Crystal; Case; Functional; Remark; Harmonic frequency ω [cm^-1]; Harmonic wavenumber with deuterium substituted for hydrogen [cm^-1]
(101)-oriented alpha-cristobalite SiO₂ with 4.9 Q3 Si-OH surface sites per nm²; "band of the O-H stretch of hydrogen-bonded OH bonded to Si (the higher in wavenumber of 2 such; one mode per cell) at the reacting site before the step Ge-O-H* + Hf(NMe2)4 → Ge-O-Hf(NMe2)3* + HNMe2 (earlier: GeCl4 binds at O-H and loses Cl as HCl, then H2O replaces the grafted group's Cl with OH, releasing HCl (three times)), simulation cell of 1.6 nm²"; r2SCAN+rVV10; such values missed their lab check in r2SCAN+rVV10; 3620; 2637